{"formula": "gaseous CoH(chd)", "case": "name: (1,3-cyclohexadiene)hydridocobalt", "xc": "ωB97M-V//ωB97X-D3(BJ)", "remark": "a ground state's spin is unsure", "C 2p share of the extra electron's orbital in the relaxed anion [%]": 72, "H 1s share of the extra electron's orbital in the relaxed anion [%]": 9, "Co 3d share of the extra electron's orbital in the relaxed anion [%]": 7, "share of the extra electron's orbital in the relaxed anion that lies outside the free atoms' occupied shells [%]": 9, "root-mean-square radius of the extra electron's orbital in the relaxed anion [Å]": 2.1}
{"formula": "gaseous HfCl4(CO)", "case": "name: carbonyltetrachlorohafnium", "xc": "ωB97M-V//ωB97X-D3(BJ)", "C 2p share of the extra electron's orbital in the relaxed anion [%]": 36, "Hf 5d share of the extra electron's orbital in the relaxed anion [%]": 27, "O 2p share of the extra electron's orbital in the relaxed anion [%]": 20, "Cl 3p share of the extra electron's orbital in the relaxed anion [%]": 10, "share of the extra electron's orbital in the relaxed anion that lies outside the free atoms' occupied shells [%]": 8, "root-mean-square radius of the extra electron's orbital in the relaxed anion [Å]": 1.9}
{"formula": "gaseous Ir(MeCp)(C2H4)2", "case": "name: bis(ethylene)(methylcyclopentadienyl)iridium", "xc": "ωB97M-V//ωB97X-D3(BJ)", "remark": "the ion is at best metastable", "C 2p share of the extra electron's orbital in the relaxed anion [%]": 50, "Ir 5d share of the extra electron's orbital in the relaxed anion [%]": 38, "share of the extra electron's orbital in the relaxed anion that lies outside the free atoms' occupied shells [%]": 5, "root-mean-square radius of the extra electron's orbital in the relaxed anion [Å]": 2.3}
{"formula": "gaseous AlH3(C2H4)", "case": "name: (ethylene)trihydridoaluminium", "xc": "ωB97M-V//ωB97X-D3(BJ)", "C 2p share of the extra electron's orbital in the relaxed anion [%]": 83, "H 1s share of the extra electron's orbital in the relaxed anion [%]": 7, "Al 3p share of the extra electron's orbital in the relaxed anion [%]": 5, "root-mean-square radius of the extra electron's orbital in the relaxed anion [Å]": 1.8}
{"formula": "gaseous iPr", "case": "name: isopropyl radical", "xc": "ωB97M-V//ωB97X-D3(BJ)", "remark": "more diffuse functions might bind the anion more; the ion is at best metastable", "C 2p share of the extra electron's orbital in the relaxed anion [%]": 71, "H 1s share of the extra electron's orbital in the relaxed anion [%]": 16, "C 2s share of the extra electron's orbital in the relaxed anion [%]": 7, "share of the extra electron's orbital in the relaxed anion that lies outside the free atoms' occupied shells [%]": 6, "root-mean-square radius of the extra electron's orbital in the relaxed anion [Å]": 1.8}
{"formula": "gaseous AlMe(hfac)", "case": "name: (hexafluoroacetylacetonato)(methyl)aluminium", "xc": "ωB97M-V//ωB97X-D3(BJ)", "remark": "a ground state's spin is unsure", "C 2p share of the extra electron's orbital in the relaxed anion [%]": 72, "O 2p share of the extra electron's orbital in the relaxed anion [%]": 16, "F 2p share of the extra electron's orbital in the relaxed anion [%]": 6, "share of the extra electron's orbital in the relaxed anion that lies outside the free atoms' occupied shells [%]": 4, "root-mean-square radius of the extra electron's orbital in the relaxed anion [Å]": 2.0}
{"formula": "gaseous Ru(C4H6)(CO)2", "case": "name: (butadiene)dicarbonylruthenium", "xc": "ωB97M-V//ωB97X-D3(BJ)", "C 2p share of the extra electron's orbital in the relaxed anion [%]": 40, "Ru 4d share of the extra electron's orbital in the relaxed anion [%]": 34, "Ru 5s share of the extra electron's orbital in the relaxed anion [%]": 9, "O 2p share of the extra electron's orbital in the relaxed anion [%]": 7, "share of the extra electron's orbital in the relaxed anion that lies outside the free atoms' occupied shells [%]": 6, "root-mean-square radius of the extra electron's orbital in the relaxed anion [Å]": 2.0}
{"formula": "gaseous CFI", "case": "name: fluoroiodomethylene", "xc": "ωB97M-V//ωB97X-D3(BJ)", "C 2p share of the extra electron's orbital in the relaxed anion [%]": 81, "F 2p share of the extra electron's orbital in the relaxed anion [%]": 10, "I 5p share of the extra electron's orbital in the relaxed anion [%]": 6, "root-mean-square radius of the extra electron's orbital in the relaxed anion [Å]": 1.4}
{"formula": "gaseous SiCl3(acac)", "case": "name: (acetylacetonato)trichlorosilane", "xc": "ωB97M-V//ωB97X-D3(BJ)", "C 2p share of the extra electron's orbital in the relaxed anion [%]": 69, "O 2p share of the extra electron's orbital in the relaxed anion [%]": 18, "H 1s share of the extra electron's orbital in the relaxed anion [%]": 9, "root-mean-square radius of the extra electron's orbital in the relaxed anion [Å]": 2.0}
{"formula": "gaseous Ph", "case": "name: phenyl radical", "xc": "ωB97M-V//ωB97X-D3(BJ)", "C 2p share of the extra electron's orbital in the relaxed anion [%]": 76, "C 2s share of the extra electron's orbital in the relaxed anion [%]": 18, "root-mean-square radius of the extra electron's orbital in the relaxed anion [Å]": 1.5}
{"formula": "gaseous Pt(C2H4)(CO)2", "case": "name: dicarbonyl(ethylene)platinum", "xc": "ωB97M-V//ωB97X-D3(BJ)", "C 2p share of the extra electron's orbital in the relaxed anion [%]": 58, "O 2p share of the extra electron's orbital in the relaxed anion [%]": 19, "Pt 5d share of the extra electron's orbital in the relaxed anion [%]": 5, "share of the extra electron's orbital in the relaxed anion that lies outside the free atoms' occupied shells [%]": 17, "root-mean-square radius of the extra electron's orbital in the relaxed anion [Å]": 2.4}
{"formula": "gaseous CHF=CF", "case": "name: 1,2-difluorovinyl radical", "xc": "ωB97M-V//ωB97X-D3(BJ)", "C 2p share of the extra electron's orbital in the relaxed anion [%]": 56, "C 2s share of the extra electron's orbital in the relaxed anion [%]": 24, "F 2p share of the extra electron's orbital in the relaxed anion [%]": 15, "share of the extra electron's orbital in the relaxed anion that lies outside the free atoms' occupied shells [%]": 5, "root-mean-square radius of the extra electron's orbital in the relaxed anion [Å]": 1.3}
{"formula": "gaseous MoO2(acac)", "case": "name: (acetylacetonato)dioxomolybdenum", "xc": "ωB97M-V//ωB97X-D3(BJ)", "remark": "a ground state's spin is unsure", "C 2p share of the extra electron's orbital in the relaxed anion [%]": 64, "O 2p share of the extra electron's orbital in the relaxed anion [%]": 21, "H 1s share of the extra electron's orbital in the relaxed anion [%]": 8, "root-mean-square radius of the extra electron's orbital in the relaxed anion [Å]": 2.1}
{"formula": "gaseous Pt(acac)2", "case": "name: bis(acetylacetonato)platinum", "xc": "ωB97M-V//ωB97X-D3(BJ)", "C 2p share of the extra electron's orbital in the relaxed anion [%]": 60, "O 2p share of the extra electron's orbital in the relaxed anion [%]": 24, "H 1s share of the extra electron's orbital in the relaxed anion [%]": 9, "share of the extra electron's orbital in the relaxed anion that lies outside the free atoms' occupied shells [%]": 5, "root-mean-square radius of the extra electron's orbital in the relaxed anion [Å]": 2.1}